Q: What does HSE06 on r²SCAN geometries give for a Ga atom (bonded to 4 O at 1.83 to 1.86 Å) in amorphous InGaZnO4 (defect-free, quenched sample 5) (remark: such values missed their lab check; a learned potential made the glass)?
A: The quadrupole coupling C_Q of ⁷¹Ga is -9.4 MHz.

Q: What does harmonic transition-state theory on RPBE//rev-vdW-DF2 give for the ligand-loss step Al(N(CH3)2)3Br(ad) → Al(N(CH3)2)2Br(ad) + N(CH3)2(ad) on the Al-terminated Al3Ta(110) slab (remark: the barrier may be too low, as DFT didn't follow the whole path)?
A: The log10 of the forward rate constant in s⁻¹ (200 °C) is 10.2, the log10 of the forward rate constant in s⁻¹ (300 °C) is 10.7, the log10 of the forward rate constant in s⁻¹ (400 °C) is 11.0 and the log10 of the backward rate constant in s⁻¹ (300 °C, per site at unit coverages) is -1.1.

Q: What does r²SCAN+rVV10 give for AlEt3 adsorbed on Ru(0001), with a full layer of H in fcc hollows (associative (non-dissociative) adsorption at 0.99 nm⁻²)?
A: The net Bader charge on the adsorbate is -0.01 e and the work function change on adsorption is -0.03 eV.

Q: What does LDA give for tetragonal (P42/nmc) Hf0.5Zr0.5O2 with Sc on 6.25% of the cation sites and compensating vacancies on 1.56% of the O sites (clamped to the polar phase's (001) plane at 0% biaxial strain, in its own lowest orientation, one quasi-random Hf15Zr15Sc2O63 cell) (remark: the same calculation in r2SCAN+rVV10 missed its lab check; linear only in small fields; functionals disagree widely)?
A: The mean static permittivity (at fixed strain) is 49.9, the static permittivity normal to the film (at fixed strain, with its fourfold axis in the film's plane) is 63.0, the lowest principal static permittivity (at fixed strain) is 20.0, the middle principal static permittivity (at fixed strain) is 61.0 and the highest principal static permittivity (at fixed strain) is 68.8.

Task: estimate the r²SCAN+rVV10 result for the reaction Si-O + H2O → Si-OH + H-O of one molecule with one Si-O bond in amorphous SiOCN with 11% H (modelled as Si40O40N18C10H14) (at one 1.62 Å bond picked as typical, with the attacked Si bonded to 3 O and 1 N, and the leaving O to 2 Si at an angle of 120° to the bond) (remark: this method missed its lab check on reaction energies; the glass is a bond-switching model; the attacked bond doesn't fully break).
Answer: free energy of reaction (each gas at 1 bar, 25 °C) 1.50 eV, free energy of reaction (each gas at 1 bar, 400 °C) 2.13 eV and free energy of reaction (each gas at 1 bar, 900 °C) 2.92 eV

Task: estimate the ωB97X-D3(BJ) result for gaseous TiCl2(OH)⁻ (triplet, anion of: dichloro(hydroxo)titanium) (remark: a structure keeps a stray imaginary mode).
Answer: Ti-Cl distance (center to ligand) 2.374 Å, Ti-O distance 1.863 Å, Cl-Ti-Cl angle 112 degrees and Cl-Ti-O angle 124 degrees

Q: What does scalar-relativistic r²SCAN give for the isolated neutral Nb–Rh diatomic system (lowest state identified, spin-unrestricted SCF)?
A: The expectation value of S² (0.7 Å apart) is 2.57, the expectation value of S² (0.8 Å apart) is 2.03, the expectation value of S² (0.9 Å apart) is 2.03, the expectation value of S² (1 Å apart) is 2.02, the expectation value of S² (1.1 Å apart) is 2.06 and the expectation value of S² (1.2 Å apart) is 2.01.

Task: estimate the rev-vdW-DF2 result for CH3N* → CH3* + N* on the Si-terminated TaSi2(10-12) surface (remark: this method missed its lab check; the surface itself rearranges).
Answer: activation barrier from the adsorbed reactant 1.82 eV